Computed values

AlTaO4 (space group Cmc21) / HSE06@PBE / calculated E$_g$ 5.09 eV
Li$_3$O$_6$SbZn$_2$ (space group C2/m) / PBE / lattice parameter along the a axis 5.320 angstrom / unit-cell parameter b 9.157 angstrom / lattice parameter c 5.260 angstrom / calculated density 5.102 g/cm3 / average nearest-neighbour interatomic distance 2.076 angstrom / conventional unit cell angle β 110.3 °
tetragonal perovskite HfO$_3$Sr (100), 11.4 Å thick film / PBEsol / CBM depth below vacuum 2.18 eV
FeB-type HfSi (space group Pnma), (100) surface, 10.2 Å film / rVV10 / D(E) averaged from about 0.2 eV below to about 0.2 eV above E$_F$ 0.629 states/eV per atom
beta-NaS (space group P63/mmc), (11-20) surface, 11.3 Å film / PBEsol / calculated smallest valence-to-conduction band gap at the same k-point 1.156 eV
Ge4SSe2Te (space group Pm), Sb substituting for Se (site 1 of 2), 1 in 8 / PET-MAD-S 1.6 (machine-learned potential) (remark: doubtful: it includes the strain energy of another functional's geometry) / substitutional energy 1.35 eV
wurtzite GaN (space group P63mc), (10-10) surface, 8.4 Å film / HSE06@PBE / E$_{vac}$ − E$_{VBM}$ 6.53 eV [lab value: GaN (P63mc): ionisation energy 7.5 eV (p-type; sum of electron affinity and band gap)]
PtS$_4$Te$_4$Zr$_3$ (space group Pm) / r2SCAN+D3(BJ) / lattice parameter along the a axis 6.504 angstrom / unit-cell parameter b 3.817 angstrom / lattice parameter c 12.56 angstrom